Computed values

According to harmonic transition-state theory on RPBE//rev-vdW-DF2, the reaction Ni(iPr-amd)2* → Ni(CH3CH(CH3)NC(CH3)NC(CH3)CH3)(iPr-amd)* + H* on Al/Ni-terminated NiAl(110) precovered with 1.8 CH3CH(CH2)CH3 per nm² (1.64 nm² cell, iPr-amd: N,N'-diisopropylacetamidinate) (remark: any barrier to entering the layer is left out; may be too fast, as any rise to the separated fragments isn't counted) has a log10 γ (reaction probability per gas-phase collision with the surface, no blocking by the layer, 300 °C) of -39.0.
According to harmonic transition-state theory on RPBE//rev-vdW-DF2, the reaction Co(EtCp)2* → Co(cyclo[C(CHCH3)CHCHCHCH])(EtCp)* + H* on Si-terminated CoSi2(111) precovered with 2.0 (EtCp) per nm² (lateral cell area: 1.49 nm²) (remark: the layer rearranges into a higher form than its reference, and a lower one may exist; the search may have missed a lower arrangement of the layer; may be too fast, as any rise to the separated fragments isn't counted) has a log10 γ (reaction probability per gas-phase collision with the surface, no blocking by the layer, 300 °C) of -31.3.